Compound; Case; Theory; Remark; EB(Hf 4f7/2) − EB(substrate Hf 4f7/2) [eV]
bare monoclinic HfO2(001); "surface Hf atom (bonded to 4 O, and to 2 Cl of the adsorbate; 0.8 Å below the adsorbate-free surface's top heavy atom) beside intact adsorbed ZrCl4, coverage 0.95 per nm²"; PBEsol ΔSCF on r²SCAN+rVV10 geometries; "its lab check passed, but had no case like this; the surface is metastable, as it has a lower form; partly dissociated, with a bond stretched by over 18%; a bond of the surface opens; less sure for a transition metal in a compound"; 0.28